Simulation summary

Q: What does HSE06 hybrid DFT give for a neutral Al-on-Ti antisite defect (site 1 of 2) in Ti<sub>2</sub>AlC [R3m] (64-atom cell, from the pure elements) (remark: doubtful: it includes the strain energy of another functional's geometry)?
A: The defect formation energy is 2.05 eV.

Q: What does DFT (PBEsol) give for MgTa<sub>2</sub>N<sub>4</sub> [Cmcm]?
A: The calculated largest energy gap near the Fermi level is 0.399 eV and the calculated gap between the highest occupied and lowest unoccupied levels is 0.399 eV.

Task: estimate the PET-MAD-S 1.6 (machine-learned potential) result for the (010) surface of Rb2Au2SeTe [Amm2] (10.5 Å film) (remark: doubtful: the cells may differ in a second way, such as a distortion that only some of them made, so their differences needn't come from the stated change).
Answer: specific surface energy 0.18 J m⁻²

Task: estimate the r2SCAN+rVV10 result for VSi<sub>2</sub>O<sub>6</sub>(001) [C2/c] (10.0 Å film) (remark: doubtful: it includes the strain energy of another functional's geometry).
Answer: specific surface energy 1.82 J m⁻²

Task: estimate the vdW-DF2 result for Sc<sub>8</sub>Ni<sub>6</sub>InSn [P2/m] (remark: doubtful: it includes the strain energy of another functional's geometry).
Answer: ΔE<sub>f</sub> -0.43 eV/atom

Q: What does DFT (PBEsol) give for LiBS2 [I-42d]?
A: The hole effective mass (harmonic mean over directions) is 0.475 m_0, the isotropic shear modulus μ (Hill approximation) is 37.45 GPa, the VRH Young's modulus is 95.91 GPa, the C11 is 137.5 GPa, the C12 is 32.52 GPa and the C13 is 59.82 GPa.

Q: What does rev-vdW-DF2 give for a Sc dopant on a Hf site in HfCoGe<sub>2</sub> [P4/nmm] (1 in 8) (remark: doubtful: it includes the strain energy of another functional's geometry)?
A: The substitutional energy is -0.30 eV.

Q: What does PBEsol+U give for Mg2NiSO3 [Amm2] (remark: doubtful: it includes the strain energy of another functional's geometry)?
A: The ΔE<sub>mix</sub> vs. Cmmm Mg<sub>2</sub>NiO<sub>4</sub> and Cmmm Mg<sub>2</sub>NiS<sub>4</sub> is -20.89 meV atom⁻¹.

Q: What does PET-OMat-S (machine-learned potential) give for Cd<sub>4</sub>ZnSe<sub>4</sub>S [P1]?
A: The isotropic shear modulus μ (Hill approximation) is 18.03 GPa, the VRH Young's modulus is 48.05 GPa, the largest normal-mode wavenumber at the simulation cell's Brillouin-zone center is 267.0 1/cm, the ΔE<sub>mix</sub> vs. I-4 Cd<sub>4</sub>ZnS<sub>5</sub> and I-4 Cd<sub>4</sub>ZnSe<sub>5</sub> is 2.230 meV atom⁻¹, the Poisson's ratio (Voigt–Reuss–Hill average) is 0.332 and the isotropic aggregate V<sub>P</sub> is 3.727 km/s.

Task: estimate the Stillinger-Weber (force field) result for CdHg<sub>3</sub>Se<sub>3</sub>S [R3m].
Answer: B<sub>0</sub> 55 GPa

Task: estimate the PBEsol+DMFT result for a neutral Cr-on-Ti antisite defect in Cu<sub>2</sub>Ti<sub>3</sub>CrS<sub>8</sub> [R-3m] (28-atom cell) (remark: not the ground state).
Answer: long-time d-shell moment in the paramagnet (maximum over sites) 3.089 μ_B and largest instantaneous d-shell magnetic moment 3.324 μ_B

Task: estimate the DFT (PBEsol) result for an I dopant on a Te site in Sc<sub>5</sub>Si<sub>2</sub>Te [Fmmm] (1 in 4).
Answer: substitutional energy 1.11 eV